First-principles data

hexagonal manganese disilicide (MnSi2) (space group P6_422)
functional: r2SCAN
lowest ω_opt(Γ) (< 0 if imaginary): 86.18 1/cm

Ca2SiTe4 (space group I-42m)
functional: PBEsol
lowest ω_opt(Γ) (< 0 if imaginary): 20.06 1/cm
average electronic part of the relative permittivity: 5.662
static refractive index n(0) averaged over directions: 2.380

antiperovskite Mn3PtN (space group Pm-3m)
functional: HSE06
remark: not the ground state
lowest ω_opt(Γ) (< 0 if imaginary): 114.1 1/cm

monoclinic Ti6C3N2 (space group C2/m)
functional: PBEsol
lowest ω_opt(Γ) (< 0 if imaginary): 265.0 1/cm
electron-phonon mass enhancement parameter λ: 0.281
average distance an electron travels between collisions at 300 K: 8.715 nm